Calculated properties

compound; space group; case; method; remark; result; expt.
B32 AlLi (210); -; -; DFT (r2SCAN); -; work function 3.86 eV; -
Rh5V2Si; Pbam; -; DFT (r2SCAN); -; "spin polarisation of the current, negative for the minority spin 0.00 %; lowest plasma frequency of any direction 1.56 eV; highest plasma frequency of any direction 1.90 eV; resistivity times mean free path 25.5 10⁻¹⁶ Ω m²; resistivity times mean free path, along the best axis 22.6 10⁻¹⁶ Ω m²; resistivity times mean free path, along the worst axis 31.4 10⁻¹⁶ Ω m²"; -
Zn7RhO16; P-1; -; hybrid DFT (HSE06); -; calculated band gap 2.52 eV; -
NdSI; R-3m; interstitial H; the study of a defect in DD-RSH-CAM (with r²SCAN+rVV10's lattice and size correction); 4f levels left out; "defect's donor level by DD-RSH-CAM, below the conduction-band bottom 1.74 eV; defect's acceptor level by DD-RSH-CAM, above the valence-band top 2.16 eV; defect's deepest level by DD-RSH-CAM, from the nearer band edge 1.74 eV; formation energy of interstitial H⁺ at the valence-band top, from H2 gas, by DD-RSH-CAM -0.29 eV"; -
In8Mo12O47(CO); P1; no spin; DFT (r2SCAN); -; "density 3.80 g/cm³; cohesive energy 5.30 eV/atom"; -
cation-ordered wurtzite WZn3N4 (010); -; -; DFT (LDA); -; surface energy 1.08 J/m2; -
Al2Ga2Mn3; I4/mmm; -; DFT (r2SCAN); -; energy of formation -0.20 eV/atom; -
GaIn8Bi7O24; P1; -; DD-r²SCANH with spin-orbit coupling; -; calculated band gap 4.10 eV; -
ordered Sc0.25In0.75N; Cm; -; hybrid DFT (HSE06); -; "calculated least direct gap 1.70 eV; calculated band gap with spin-orbit coupling 1.70 eV"; -
CaPdCu; Imma; (110) surface; DFT (r2SCAN); -; surface energy 1.08 J/m2; -
In2O(PO4); P-1; -; HSEsol; -; "calculated least direct gap 3.73 eV; density 5.78 g/cm³; energy above competing phases -11 meV/atom"; -
LuRh3B; Pm-3m; -; DFT (PBEsol); -; bulk modulus 211 GPa; -
In7Pt3; Im-3m; Va_Pt[0], Pt-rich conditions; DFT (PBEsol); -; defect formation energy 1.96 eV; -
B20 RuGe (100); P2_13; -; the study of adsorption in HSE06+D4 (starting from r²SCAN+rVV10's structures); -; "adsorption energy of O by HSE06+D4 0.69 eV; adsorption energy of S by HSE06+D4 -1.40 eV; adsorption energy of O less that of S by HSE06+D4 2.09 eV"; -
double perovskite Ba2MnMoO6; Fm-3m; neutral Mo vacancy; r²SCAN+U; -; change of the net moment by a vacancy 0.00 μB; -
NiO(OH); Cm; -; r²SCAN+U; -; energy of formation -1.00 eV/atom; NiO(OH) (phase not stated): formation enthalpy -391.2 kJ/mol (298 K)
ReSc6O12; R-3; -; r²SCAN+rVV10; -; energy of formation -3.46 eV/atom; -
CoIn7V8O28; P1; -; r²SCAN+U; the magnetic order is undecided; "largest atomic moment 2.55 μB; magnetisation 0.00 T; lead of parallel spins over the best other order -7 meV per magnetic atom"; -
CuMg2GaTe4; I-42m; -; r²SCAN+rVV10; -; bulk modulus 46 GPa; -
RhPb8Ge7F48; P-1; -; PBE0; -; "density 4.73 g/cm³; energy above competing phases 0 meV/atom"; -
MgSb2O6; P42/mnm; -; DFT (r2SCAN); -; "density 5.98 g/cm³; energy above competing phases -140 meV/atom; cohesive energy 4.57 eV/atom"; density 5.7 g/cm³ (bystromite, natural mineral)
La5C2I9; P-1; -; a learned potential, on slabs that it relaxed and DFT didn't; -; "mean surface energy of the equilibrium shape, from slabs that a learned potential relaxed and DFT didn't 0.282 J/m²; share of the equilibrium shape on its main form of face, from slabs that a learned potential relaxed and DFT didn't 19 %; flatness of the equilibrium shape, from slabs that a learned potential relaxed and DFT didn't 1.09; elongation of the equilibrium shape, from slabs that a learned potential relaxed and DFT didn't 1.15; sphericity of the equilibrium shape, from slabs that a learned potential relaxed and DFT didn't 0.91"; -
BaGa2Sb2; Pnma; interstitial Cu; a hydrogen-like model (on r²SCAN+rVV10's band mass); a hydrogen-like estimate; "defect's donor level, below the conduction-band bottom 0.01 eV; defect's deepest level, from the nearer band edge 0.01 eV"; -
CoHf3; Cmcm; -; DFT (r2SCAN); -; energy of formation -0.16 eV/atom; -